Computed values

bare Co(0001), surface Co atom (bonded to H and 9 Co, and to As of the adsorbate; 0.1 Å above the adsorbate-free surface's top heavy atom) beside reacted AsH3 (split into As (on Co) and 3 × H (on Co)), coverage 1.19 per nm² by r²SCAN ΔSCF on r²SCAN+rVV10 geometries (remark: its lab check passed, but had no case like this; its calibration, in a metal, may not carry over; other products may be lower; about the mean of a spin-split line) -> core-level Co 2p3/2 binding energy (from the Fermi level, calibrated to one measured line) 778.35 eV